First-principles data

When ScVO4 [P2/c] (-2.4% uniaxial strain along [010], other dimensions held) is calculated with PBEsol (remark: doubtful: two programs disagree under PBEsol), the εs is 27.2. When BaSbO3 [R3, no. 146] is calculated with HSE06, the E_form is -1.92 eV atom⁻¹. We ran r2SCAN+D3(BJ)-ATM on AlCuMg [Imma, no. 74] (at 5 gigapascals) and found that its near-Fermi-level density of states (DOS, window half-width ≈ 0.2 eV) is 0.196 states/eV per atom. We ran PBEsol on YNiGe2 [Amm2] (remark: without LO-TO splitting) and found that its ω_max(Γ) is 350 1/cm. When CdCa2O3 [Immm, no. 71] is calculated with r2SCAN (remark: without LO-TO splitting), the ω_max(Γ) is 421 1/cm. We ran MACE-MPA-0 (machine-learned potential) on Al2In4As3Sb3 [P3m1, no. 156] and found that its bulk modulus B is 48 GPa. We ran SevenNet-l3i5 (machine-learned potential) on PdCuSb2 [P-3m1] (remark: without LO-TO splitting) and found that its ω_max(Γ) is 193 1/cm. We ran LDA on MoAlN2 [P3m1] and found that its near-Fermi-level density of states (DOS, window half-width ≈ 0.2 eV) is 0.719 states/eV per atom and its ⟨vF⟩ is 2.417 10⁵ m/s.